Computed values

crystal & space group & method & result \\
\hline
Pd2AgAu & P4/mmm & DFT (r2SCAN) & electrons per atom (filled shells, Pd 4d) 9.4; band centre from the Fermi level (filled shells, Pd 4d) -1.98 eV; electrons per atom (filled shells, Ag 4d) 9.8; band centre from the Fermi level (filled shells, Ag 4d) -4.19 eV; electrons per atom (filled shells, Au 5d) 9.7; band centre from the Fermi level (filled shells, Au 5d) -3.92 eV \\
LaYCo2 & Pmc21 & DFT (r2SCAN) & electrons per atom (filled shells, La 5d) 2.4; band centre from the Fermi level (filled shells, La 5d) -1.79 eV; electrons per atom (filled shells, La 4f) 0.2; band centre from the Fermi level (filled shells, La 4f) -1.36 eV; electrons per atom (filled shells, Y 4d) 2.0; band centre from the Fermi level (filled shells, Y 4d) -1.79 eV \\
TaMnIrAl & F-43m & DFT (r2SCAN) & electrons per atom (filled shells, Ta 5d) 3.9; band centre from the valence band top (filled shells, Ta 5d) -3.53 eV; electrons per atom (filled shells, Mn 3d) 6.1; band centre from the valence band top (filled shells, Mn 3d) -1.32 eV; electrons per atom (filled shells, Ir 5d) 7.9; band centre from the valence band top (filled shells, Ir 5d) -4.14 eV \\
C3H3IO2 & Cmce & r2SCAN+rVV10 & electrons per atom (filled shells, C 2p) 2.5; band centre from the valence band top (filled shells, C 2p) -4.91 eV; electrons per atom (filled shells, H 1s) 0.6; band centre from the valence band top (filled shells, H 1s) -6.52 eV; electrons per atom (filled shells, O 2p) 4.6; band centre from the valence band top (filled shells, O 2p) -3.96 eV \\
Ca5AuGa2 & I4/mcm & DFT (r2SCAN) & electrons per atom (filled shells, Au 5d) 9.9; band centre from the Fermi level (filled shells, Au 5d) -4.46 eV; electrons per atom (filled shells, Ga 4s) 1.5; band centre from the Fermi level (filled shells, Ga 4s) -5.82 eV; electrons per atom (filled shells, Ga 4p) 3.2; band centre from the Fermi level (filled shells, Ga 4p) -1.32 eV \\
LaSc6Zr2 & P-6m2 & DFT (r2SCAN) & electrons per atom (filled shells, La 5d) 2.7; band centre from the Fermi level (filled shells, La 5d) -1.10 eV; electrons per atom (filled shells, La 4f) 0.1; band centre from the Fermi level (filled shells, La 4f) -0.56 eV; electrons per atom (filled shells, Sc 3d) 1.8; band centre from the Fermi level (filled shells, Sc 3d) -0.89 eV \\
Sc2IrAl8 & P4/mmm & DFT (r2SCAN) & electrons per atom (filled shells, Sc 3d) 2.2; band centre from the Fermi level (filled shells, Sc 3d) -2.16 eV; electrons per atom (filled shells, Ir 5d) 8.3; band centre from the Fermi level (filled shells, Ir 5d) -3.89 eV; electrons per atom (filled shells, Al 3p) 2.2; band centre from the Fermi level (filled shells, Al 3p) -3.74 eV \\
TlInGeSe3 & P21/m & r2SCAN+rVV10 & electrons per atom (filled shells, Tl 6s) 1.9; band centre from the valence band top (filled shells, Tl 6s) -5.13 eV; electrons per atom (filled shells, Tl 6p) 1.0; electrons per atom (filled shells, In 5s) 1.0; band centre from the valence band top (filled shells, In 5s) -6.34 eV; electrons per atom (filled shells, In 5p) 1.6 \\
Zr5GaSi3 & P63/mcm & DFT (r2SCAN) & electrons per atom (filled shells, Si 3p) 3.0; band centre from the Fermi level (filled shells, Si 3p) -2.54 eV \\
W2MoTe4S2 & P3m1 & r2SCAN+rVV10 & electrons per atom (filled shells, W 5d) 5.0; band centre from the Fermi level (filled shells, W 5d) -3.22 eV; electrons per atom (filled shells, Mo 4d) 5.5; band centre from the Fermi level (filled shells, Mo 4d) -2.32 eV; electrons per atom (filled shells, Te 5s) 1.8; band centre from the Fermi level (filled shells, Te 5s) -11.36 eV \\
K2La(NO3)5·2H2O & Fdd2 & DFT (r2SCAN) & electrons per atom (filled shells, N 2p) 1.8; band centre from the valence band top (filled shells, N 2p) -7.49 eV; electrons per atom (filled shells, H 1s) 0.4; band centre from the valence band top (filled shells, H 1s) -6.43 eV; electrons per atom (filled shells, O 2p) 4.5; band centre from the valence band top (filled shells, O 2p) -2.94 eV \\
La2NiIr4Ge3 & P-4m2 & DFT (r2SCAN) & electrons per atom (filled shells, La 5d) 2.1; band centre from the Fermi level (filled shells, La 5d) -2.94 eV; electrons per atom (filled shells, La 4f) 0.2; band centre from the Fermi level (filled shells, La 4f) -2.11 eV; electrons per atom (filled shells, Ni 3d) 8.8; band centre from the Fermi level (filled shells, Ni 3d) -1.87 eV \\
Na3RhCl6 & P-31c & DFT (r2SCAN) & electrons per atom (filled shells, Rh 4d) 7.6; band centre from the valence band top (filled shells, Rh 4d) -1.86 eV; electrons per atom (filled shells, Cl 3p) 5.5; band centre from the valence band top (filled shells, Cl 3p) -2.30 eV \\
La2Ir4InSn3 & P-4m2 & DFT (r2SCAN) & electrons per atom (filled shells, In 5s) 1.1; band centre from the Fermi level (filled shells, In 5s) -6.11 eV; electrons per atom (filled shells, In 5p) 2.0; band centre from the Fermi level (filled shells, In 5p) -3.48 eV; electrons per atom (filled shells, Sn 5s) 1.3; band centre from the Fermi level (filled shells, Sn 5s) -8.15 eV \\
La6Sn3N2 & I4/mmm & DFT (r2SCAN) & electrons per atom (filled shells, Sn 5p) 3.1; band centre from the Fermi level (filled shells, Sn 5p) -1.16 eV; electrons per atom (filled shells, N 2p) 3.9; band centre from the Fermi level (filled shells, N 2p) -2.81 eV \\
Rb2PbCoO4 & I-4 & r2SCAN+U & electrons per atom (filled shells, Co 3d) 7.1; band centre from the valence band top (filled shells, Co 3d) -2.85 eV; electrons per atom (filled shells, O 2p) 5.1; band centre from the valence band top (filled shells, O 2p) -2.55 eV \\
FeRhSbO6 & P-31c & r2SCAN+U & electrons per atom (filled shells, Fe 3d) 5.6; band centre from the Fermi level (filled shells, Fe 3d) -6.63 eV; electrons per atom (filled shells, Rh 4d) 7.0; band centre from the Fermi level (filled shells, Rh 4d) -3.16 eV; electrons per atom (filled shells, Sb 5s) 0.7; band centre from the Fermi level (filled shells, Sb 5s) -8.61 eV \\
Pb2O3 & P21/c & DFT (r2SCAN) & electrons per atom (filled shells, Pb 6s) 1.4; band centre from the valence band top (filled shells, Pb 6s) -6.38 eV; electrons per atom (filled shells, Pb 6p) 0.9; band centre from the valence band top (filled shells, Pb 6p) -3.26 eV; electrons per atom (filled shells, O 2p) 4.9; band centre from the valence band top (filled shells, O 2p) -2.40 eV \\
KCrMo2O8 & P-3m1 & r2SCAN+U & electrons per atom (filled shells, K 3p) 6.0; band centre from the valence band top (filled shells, K 3p) -11.67 eV; electrons per atom (filled shells, Cr 3d) 4.0; band centre from the valence band top (filled shells, Cr 3d) -2.21 eV; electrons per atom (filled shells, Mo 4d) 3.4; band centre from the valence band top (filled shells, Mo 4d) -4.45 eV \\
PuSn2 & I41/amd & DFT (r2SCAN) & electrons per atom (filled shells, Sn 5p) 2.3; band centre from the Fermi level (filled shells, Sn 5p) -2.55 eV \\
Sr2InSbO6 & C2/m & DFT (r2SCAN) & electrons per atom (filled shells, In 5s) 0.5; band centre from the valence band top (filled shells, In 5s) -5.36 eV; electrons per atom (filled shells, In 5p) 0.7; band centre from the valence band top (filled shells, In 5p) -3.23 eV; electrons per atom (filled shells, Sb 5s) 0.7; band centre from the valence band top (filled shells, Sb 5s) -7.54 eV \\
VMnAs2 & P-3m1 & DFT (r2SCAN) & electrons per atom (filled shells, As 4p) 3.9; band centre from the Fermi level (filled shells, As 4p) -3.74 eV \\
Sr2Ni4ZnSb3 & P-4m2 & DFT (r2SCAN) & electrons per atom (filled shells, Ni 3d) 9.0; band centre from the Fermi level (filled shells, Ni 3d) -1.69 eV; electrons per atom (filled shells, Zn 3d) 10; band centre from the Fermi level (filled shells, Zn 3d) -7.46 eV; electrons per atom (filled shells, Sb 5s) 1.7; band centre from the Fermi level (filled shells, Sb 5s) -10.03 eV \\
KTl2Br4 & P2/m & r2SCAN+rVV10 & electrons per atom (filled shells, K 3p) 6.0; band centre from the valence band top (filled shells, K 3p) -12.85 eV; electrons per atom (filled shells, Tl 6s) 1.8; band centre from the valence band top (filled shells, Tl 6s) -4.21 eV; electrons per atom (filled shells, Tl 6p) 0.9; electrons per atom (filled shells, Br 4p) 5.4 \\
MgIr2Ge2 & P4/nmm & DFT (r2SCAN) & electrons per atom (filled shells, Ir 5d) 8.2; band centre from the Fermi level (filled shells, Ir 5d) -3.35 eV; electrons per atom (filled shells, Ge 4s) 1.4; band centre from the Fermi level (filled shells, Ge 4s) -9.89 eV; electrons per atom (filled shells, Ge 4p) 2.9; band centre from the Fermi level (filled shells, Ge 4p) -4.67 eV \\
C14H6CaCuN2O8 & P21/c & r2SCAN+rVV10 & electrons per atom (filled shells, N 2p) 3.4; band centre from the valence band top (filled shells, N 2p) -5.33 eV; electrons per atom (filled shells, H 1s) 0.7; band centre from the valence band top (filled shells, H 1s) -6.48 eV \\
FrRbSnO3 & C2/c & DFT (r2SCAN) & electrons per atom (filled shells, Rb 4p) 6.0; band centre from the valence band top (filled shells, Rb 4p) -9.81 eV; electrons per atom (filled shells, Sn 5s) 0.7; band centre from the valence band top (filled shells, Sn 5s) -5.68 eV; electrons per atom (filled shells, Sn 5p) 1.0; band centre from the valence band top (filled shells, Sn 5p) -3.00 eV \\
La2GeI2 & P-3m1 & r2SCAN+rVV10 & electrons per atom (filled shells, La 5d) 1.9; electrons per atom (filled shells, La 4f) 0.2; band centre from the valence band top (filled shells, La 4f) -1.03 eV; electrons per atom (filled shells, Ge 4s) 1.4; band centre from the valence band top (filled shells, Ge 4s) -6.80 eV; electrons per atom (filled shells, Ge 4p) 3.3 \\
CaPt5B2 & Immm & DFT (r2SCAN) & electrons per atom (filled shells, Pt 5d) 8.9; band centre from the Fermi level (filled shells, Pt 5d) -3.73 eV; electrons per atom (filled shells, B 2p) 2.5; band centre from the Fermi level (filled shells, B 2p) -5.01 eV \\
TiSe & P21/m & r2SCAN+rVV10 & electrons per atom (filled shells, Ti 3d) 3.0; band centre from the Fermi level (filled shells, Ti 3d) -2.48 eV; electrons per atom (filled shells, Se 4p) 4.5; band centre from the Fermi level (filled shells, Se 4p) -4.68 eV \\
RbLiUCl6 & P-31c & r2SCAN+U & electrons per atom (filled shells, Rb 4p) 6.0; band centre from the valence band top (filled shells, Rb 4p) -9.61 eV; electrons per atom (filled shells, U 6d) 2.1; electrons per atom (filled shells, U 5f) 2.7; band centre from the valence band top (filled shells, U 5f) -0.75 eV; electrons per atom (filled shells, Cl 3p) 5.4 \\
HfIn & P4/mmm & DFT (r2SCAN) & electrons per atom (filled shells, Hf 5d) 3.1; band centre from the Fermi level (filled shells, Hf 5d) -1.80 eV; electrons per atom (filled shells, In 5s) 1.0; band centre from the Fermi level (filled shells, In 5s) -6.39 eV; electrons per atom (filled shells, In 5p) 2.3; band centre from the Fermi level (filled shells, In 5p) -3.20 eV \\